Computed values

With r2SCAN, we obtain for Pt solute atom at the [001] symmetric tilt Σ5 (210) grain boundary in face-centred cubic Cu (areal solute density 1/0.86 nm⁻²) (remark: not checked against measurements) a solute energy at the most stable free-surface site on either side of the fracture, relative to substitutional solution in bulk Cu (negative = segregates) of -0.12 eV.

With r2SCAN, we obtain for Ga at the coincidence interface of Cu(111) with Ta-terminated trigonal Ta2N(0001) (one solute atom per 0.72 nm², matched at 13:9 surface cells, rotated by 13.9°, Ta2N strained by -1.2% and -1.2%) (remark: not checked against measurements; an idealized interface, with no sites tried inside the Ta2N; the conductor would break within itself first) a surface segregation energy, substitutional solute in bulk Cu to the Cu fracture surface, negative if bound of -0.46 eV.